Q: What does r2SCAN with a full core hole give for an O atom (neighbours Ga at 1.84 Å (which has 4 O), Ga at 1.95 Å (5 O), In at 2.13 Å (5 O)) in a-InGaZnO4 obtained at a quenching rate of 270 K ps⁻¹ (quenched structure 3, no defects, broadening of 1 eV, energy axis shifted so the ZnO peak matches experiment) (remark: such values missed their lab check; a learned potential made the glass)?
A: The O K-edge absorption threshold (taken at a cross-section of 0.25 Mb) is 532.11 eV, the O K-edge XAS centroid (528–548 eV) is 538.73 eV, the E_peak (O K-edge XAS, peak 1 of 3) is 533.8 eV, the photon energy of O K-edge absorption peak 2 of 3 is 537.6 eV and the position of the 3rd of 3 oxygen K-edge X-ray absorption peaks is 545.2 eV.

Task: estimate the LAK with a full core hole on r2SCAN geometries result for an O atom (neighbours In at 2.16 Å (which has 5 O), In at 2.27 Å (5 O), In at 2.29 Å (6 O), In at 2.38 Å (6 O); 2.02 Å from the defect) at an O vacancy (charge +2; the missing O was bonded to 3 In and 1 Ga; nearest metals In at 2.0 Å, In at 2.4 Å, In at 2.7 Å, Ga at 2.9 Å and In at 3.2 Å) in amorphous InGaZnO_x (In/Ga/Zn molar ratio 4/2/3) (broadened by 1 eV, energy scale aligned to the experimental peak of ZnO) (remark: such values missed their lab check; a learned potential made the glass).
Answer: O K-edge absorption threshold (taken at a cross-section of 0.25 Mb) 531.16 eV, O K-edge XAS centroid (528–548 eV) 537.91 eV, E_peak (O K-edge XAS, peak 1 of 2) 532.9 eV and photon energy of O K-edge absorption peak 2 of 2 537.8 eV

Q: What does LAK with a full core hole on r2SCAN geometries give for an O atom (of a hydroxyl; neighbours Zn at 2.03 Å (which has 4 O), In at 2.25 Å (6 O), In at 2.33 Å (6 O); H at 0.971 Å; 0.97 Å from the defect) at interstitial H (charge +1; as a hydroxyl; nearest metals Zn at 2.4 Å, Zn at 2.6 Å, In at 2.7 Å, In at 2.9 Å and Zn at 3.0 Å) in amorphous InGaZnO_x (In/Ga/Zn molar ratio 5/1/6) (broadened by 1 eV, energy scale aligned to the experimental peak of ZnO) (remark: such values missed their lab check; a learned potential made the glass)?
A: The O K-edge absorption threshold (taken at a cross-section of 0.25 Mb) is 533.28 eV, the O K-edge XAS centroid (528–548 eV) is 539.07 eV, the E_peak (O K-edge XAS, peak 1 of 2) is 535.8 eV and the photon energy of O K-edge absorption peak 2 of 2 is 539.3 eV.

Q: What does r2SCAN with half a core hole give for an O atom (neighbours Zn at 1.92 Å (which has 5 O), In at 2.07 Å (5 O), In at 2.10 Å (6 O)) in amorphous In-Ga-Zn oxide (In:Ga:Zn = 3:1:2) (defect-free, quenched sample 1, 1 eV broadening, energy scale calibrated to ZnO's measured peak) (remark: such values missed their lab check; a learned potential made the glass)?
A: The O K-edge absorption threshold (taken at a cross-section of 0.25 Mb) is 531.14 eV, the O K-edge XAS centroid (528–548 eV) is 538.73 eV, the E_peak (O K-edge XAS, peak 1 of 3) is 532.9 eV, the photon energy of O K-edge absorption peak 2 of 3 is 536.9 eV and the position of the 3rd of 3 oxygen K-edge X-ray absorption peaks is 544.8 eV.

Task: estimate the r2SCAN with a full core hole result for an O atom (of a hydroxyl; neighbours Zn at 2.08 Å (which has 4 O), Zn at 2.08 Å (4 O), Zn at 2.23 Å (4 O); H at 0.971 Å; 0.97 Å from the defect) at interstitial H (charge +1; as a hydroxyl; nearest metals Zn at 2.5 Å, Zn at 2.6 Å, Zn at 2.6 Å, Zn at 2.7 Å and Zn at 2.7 Å) in amorphous In-Zn oxide (In:Zn = 1:1) (1 eV broadening, energy scale calibrated to ZnO's measured peak) (remark: such values missed their lab check; a learned potential made the glass; the structure isn't a minimum in HSE06; includes a lasting rearrangement of the glass).
Answer: O K-edge absorption threshold (taken at a cross-section of 0.25 Mb) 533.60 eV, O K-edge XAS centroid (528–548 eV) 539.20 eV, E_peak (O K-edge XAS, peak 1 of 2) 535.4 eV and photon energy of O K-edge absorption peak 2 of 2 543.3 eV

Q: What does LAK with a full core hole on r2SCAN geometries give for an O atom (neighbours Zn at 1.93 Å (which has 4 O), Zn at 2.08 Å (4 O), In at 2.13 Å (4 O), In at 2.48 Å (6 O); 1.81 Å from the defect) at an O vacancy (charge +2; the missing O was bonded to 4 In; nearest metals In at 2.2 Å, In at 2.5 Å, In at 2.6 Å, In at 2.6 Å and Zn at 2.9 Å) in In-Zn-O in the amorphous phase (In:Zn at. ratio 1:3) (broadened by 1 eV, energy scale aligned to the experimental peak of ZnO) (remark: such values missed their lab check; a learned potential made the glass)?
A: The O K-edge absorption threshold (taken at a cross-section of 0.25 Mb) is 531.65 eV, the O K-edge XAS centroid (528–548 eV) is 537.94 eV, the E_peak (O K-edge XAS, peak 1 of 2) is 533.2 eV and the photon energy of O K-edge absorption peak 2 of 2 is 542.4 eV.

Q: What does r2SCAN with a full core hole give for an O atom (neighbours Ga at 1.80 Å (which has 5 O), Zn at 1.94 Å (4 O), In at 2.08 Å (6 O)) in amorphous InGaZnO_x (In/Ga/Zn molar ratio 2/1/2) (quenched structure 2, no defects, broadening of 1 eV, energy axis shifted so the ZnO peak matches experiment) (remark: such values missed their lab check; a learned potential made the glass)?
A: The O K-edge absorption threshold (taken at a cross-section of 0.25 Mb) is 532.43 eV, the O K-edge XAS centroid (528–548 eV) is 538.55 eV, the E_peak (O K-edge XAS, peak 1 of 2) is 534.5 eV and the photon energy of O K-edge absorption peak 2 of 2 is 537.9 eV.

Task: estimate the r2SCAN with half a core hole result for an O atom (neighbours Zn at 1.91 Å (which has 4 O), Zn at 1.96 Å (4 O), Zn at 1.97 Å (4 O), Zn at 2.09 Å (5 O)) in amorphous InGaZnO_x (In/Ga/Zn molar ratio 1/3/6) (quenched structure 4, no defects, broadening of 1 eV, energy axis shifted so the ZnO peak matches experiment) (remark: such values missed their lab check; a learned potential made the glass).
Answer: O K-edge absorption threshold (taken at a cross-section of 0.25 Mb) 532.03 eV, O K-edge XAS centroid (528–548 eV) 538.79 eV, E_peak (O K-edge XAS, peak 1 of 2) 536.3 eV and photon energy of O K-edge absorption peak 2 of 2 541.2 eV

Q: What does r2SCAN with half a core hole give for an O atom (neighbours Ga at 1.82 Å (which has 4 O), Ga at 1.84 Å (5 O), Zn at 2.05 Å (5 O)) in amorphous In-Ga-Zn oxide (In:Ga:Zn = 1:2:1) (defect-free, quenched sample 3, 1 eV broadening, energy scale calibrated to ZnO's measured peak) (remark: such values missed their lab check; a learned potential made the glass)?
A: The O K-edge absorption threshold (taken at a cross-section of 0.25 Mb) is 532.58 eV, the O K-edge XAS centroid (528–548 eV) is 539.46 eV, the E_peak (O K-edge XAS, peak 1 of 4) is 534.7 eV, the photon energy of O K-edge absorption peak 2 of 4 is 539.8 eV, the position of the 3rd of 4 oxygen K-edge X-ray absorption peaks is 543.1 eV and the O K-edge XAS peak position (4th of 4 peaks) is 546.3 eV.

Q: What does r2SCAN with a full core hole give for an O atom (of a hydroxyl; neighbours In at 2.12 Å (which has 5 O), In at 2.31 Å (6 O); H at 0.979 Å; 0.98 Å from the defect) at interstitial H (charge +1; as a hydroxyl; nearest metals In at 2.5 Å, Ga at 2.6 Å, In at 2.7 Å, In at 2.7 Å and In at 2.8 Å) in amorphous InGaZnO_x (In/Ga/Zn molar ratio 3/1/1) (broadened by 1 eV, energy scale aligned to the experimental peak of ZnO) (remark: such values missed their lab check; a learned potential made the glass)?
A: The O K-edge absorption threshold (taken at a cross-section of 0.25 Mb) is 532.79 eV, the O K-edge XAS centroid (528–548 eV) is 539.00 eV, the E_peak (O K-edge XAS, peak 1 of 2) is 535.0 eV and the photon energy of O K-edge absorption peak 2 of 2 is 538.0 eV.

Q: What does r2SCAN with a full core hole give for an O atom (of a hydroxyl; neighbours In at 2.11 Å (which has 5 O), In at 2.15 Å (5 O); H at 0.990 Å; 0.99 Å from the defect) at interstitial H (charge +1; as a hydroxyl; nearest metals In at 2.6 Å, In at 2.6 Å, In at 2.7 Å, In at 3.2 Å and In at 3.5 Å) in amorphous InGaZnO_x (In/Ga/Zn molar ratio 4/1/1) (broadened by 1 eV, energy scale aligned to the experimental peak of ZnO) (remark: such values missed their lab check; a learned potential made the glass; the structure isn't a minimum in HSE06)?
A: The O K-edge absorption threshold (taken at a cross-section of 0.25 Mb) is 532.78 eV, the O K-edge XAS centroid (528–548 eV) is 539.39 eV, the E_peak (O K-edge XAS, peak 1 of 2) is 538.9 eV and the photon energy of O K-edge absorption peak 2 of 2 is 545.3 eV.

Task: estimate the r2SCAN with half a core hole result for an O atom (neighbours In at 2.04 Å (which has 5 O), In at 2.04 Å (5 O), In at 2.13 Å (6 O); 2.35 Å from the defect) at an O vacancy (charge +2; the missing O was bonded to 3 In and 1 Zn; nearest metals In at 2.3 Å, In at 2.7 Å, Zn at 2.7 Å, In at 2.8 Å and In at 3.4 Å) in amorphous InGaZnO_x (In/Ga/Zn molar ratio 5/1/3) (broadened by 1 eV, energy scale aligned to the experimental peak of ZnO) (remark: such values missed their lab check; a learned potential made the glass; includes a lasting rearrangement of the glass).
Answer: O K-edge absorption threshold (taken at a cross-section of 0.25 Mb) 531.01 eV, O K-edge XAS centroid (528–548 eV) 538.69 eV, E_peak (O K-edge XAS, peak 1 of 3) 533.5 eV, photon energy of O K-edge absorption peak 2 of 3 538.7 eV and position of the 3rd of 3 oxygen K-edge X-ray absorption peaks 545.2 eV

Q: What does r2SCAN with a full core hole give for an O atom (of a hydroxyl; neighbours Ga at 1.88 Å (which has 4 O), Zn at 2.05 Å (5 O), Zn at 2.24 Å (5 O); H at 1.010 Å; 1.01 Å from the defect) at interstitial H (charge +1; as a hydroxyl; nearest metals Zn at 2.3 Å, Ga at 2.4 Å, Ga at 2.7 Å, Zn at 2.8 Å and Zn at 3.2 Å) in amorphous InGaZnO_x (In/Ga/Zn molar ratio 1/1/4) (broadened by 1 eV, energy scale aligned to the experimental peak of ZnO) (remark: such values missed their lab check; a learned potential made the glass; includes a lasting rearrangement of the glass)?
A: The O K-edge absorption threshold (taken at a cross-section of 0.25 Mb) is 534.00 eV, the O K-edge XAS centroid (528–548 eV) is 539.72 eV, the E_peak (O K-edge XAS, peak 1 of 2) is 538.0 eV and the photon energy of O K-edge absorption peak 2 of 2 is 540.3 eV.